Within r2SCAN ΔSCF on r2SCAN+rVV10 geometries, an F atom (bonded to Si; one of 3 alike) of intact adsorbed SiF4 on fluorinated (-111) surface of monoclinic HfO<sub>2</sub> with 18.3 F atoms per nm² (surface coverage 0.76 nm⁻²) (remark: not checked against measurements; the surface is metastable, as it has a lower form) is found to have a core-level F 1s binding-energy shift (relative to F bonded to Si in gaseous SiF4) of -0.43 eV, an initial-state part of the F 1s shift (relative to F bonded to Si in gaseous SiF4) of 0.56 eV and a final-state (screening) part of the F 1s shift (relative to F bonded to Si in gaseous SiF4) of -0.99 eV.